First-principles data

Formula; Space group; Method; Remark; Mixing energy relative to Hg2Zn3S5 and Cd2Zn3S5 in the R3m structure [meV per atom]
cadmium mercury zinc sulfide (Cd3HgZn6S10); Pm, no. 6; DFT-LDA; doubtful: it includes the strain energy of another functional's geometry; -1.397